| Formula | Space group | System | Method | Lowest optical phonon at the zone centre (negative if imaginary) [cm⁻¹] |
|---|---|---|---|---|
| C2H7N3O2 | P-1 | at 1 GPa | rVV10 | 76.35 |
| CaSrP2Te3Se3 | P1 | - | PET-MAD-S 1.6+D3(BJ) (machine-learned potential) | 41.16 |
| monoclinic Co2Ge4Nb3 | #12 | - | DFT-PBEsol | 64.13 |
| trigonal Mg3Pb2S6Sn | #156 | - | PET-OMat-S (machine-learned potential) | 39.65 |
| carbon dioxide-I | - | under 4 GPa | r²SCAN+D3(BJ) | 109.0 |
| cubic Co4RuW | #216 | - | PET-OMat-S (machine-learned potential) | 67.31 |
| hcp copper | - | - | PET-OMat-S (machine-learned potential) | 101.7 |
| orthorhombic Ge2Mo2NbSi4 | #42 | - | DFT-PBEsol | 134.3 |
| rhombohedral B2CoO6Sn | #148 | - | PET-OMat-S (machine-learned potential) | 182.6 |
| monoclinic F5Pd2 | #15 | - | PET-OMat-S (machine-learned potential) | 70.95 |
| monoclinic ordered AlP0.4As0.4Sb0.2 | #5 | - | MACE-MPA-0 (machine-learned potential) | 105.4 |
| tetragonal BaCdPt | #129 | - | DFT-PBEsol | 57.61 |